compound; space group; method; result
Sc3MgIn2; P4/mmm; DFT-HSE06; calculated band gap 0.00 eV
Ti6IrBi; Pm-3, cubic; PET-OMat-S (machine-learned potential); "longitudinal wave velocity of the polycrystalline aggregate 4.841 km s⁻¹; v_t (polycrystal) 2.365 km s⁻¹; Debye temperature Θ_D from the average sound velocity 307.0 K"